Computed values

PBE0@PBE gives the (010) ZnCd2SeTe2 surface (Imm2, No. 44) (6.6 Å thin film) an electron affinity of 3.5 eV.